* gaseous ZnCl(dmae), name: chloro(2-dimethylaminoethoxo)zinc: ωB97M-V//ωB97X-D3(BJ) (remark: not checked against measurements) VIE 9.21 eV, IP_ad (cation rearranges during geometry optimization) 8.23 eV, adiabatic electron affinity E<sub>ea</sub> 0.19 eV, vertical detachment energy (VDE) of the anion 1.48 eV
* gaseous VOF2, name: difluorooxovanadium: r2SCAN-D4//ωB97X-D3(BJ) (remark: not checked against measurements) VIE 10.39 eV, adiabatic IE 10.02 eV, electron affinity (vertical) 1.52 eV, adiabatic electron affinity E<sub>ea</sub> 1.93 eV, vertical detachment energy (VDE) of the anion 2.39 eV
* gaseous MoCl5(NMe3), name: pentachloro(trimethylamine)molybdenum: B2GP-PLYP-D3(BJ)//ωB97X-D3(BJ) (remark: not checked against measurements) VIE 8.10 eV, AIE (cation is a loosely bound fragment complex) 8.28 eV, electron affinity (vertical) 3.34 eV, adiabatic electron affinity E<sub>ea</sub> 3.68 eV, vertical detachment energy (VDE) of the anion 3.80 eV
* gaseous HfEtCl3, name: trichloro(ethyl)hafnium: ωB97M-V//ωB97X-D3(BJ) (remark: not checked against measurements) VIE 9.96 eV, adiabatic IE 9.09 eV, electron affinity (vertical) 0.20 eV, adiabatic electron affinity E<sub>ea</sub> 0.77 eV, vertical detachment energy (VDE) of the anion 1.82 eV